Computed values

CdSnS₂ (space group P4/mmm), In incorporated on the Sn sublattice (In_{Sn}), substituted fraction x = 1/8 | HSE12 | DOS near EF (about ±0.4 eV): 0.111 states/eV per atom